Simulation summary

| crystal | space group | system | method | remark | substitution energy [eV] |
|---|---|---|---|---|---|
| Ti₂RhSi₂ | #127 | arsenic replacing silicon, 1 of 12 replaced | rev-vdW-DF2 | doubtful: it includes the strain energy of another functional's geometry | 0.38 |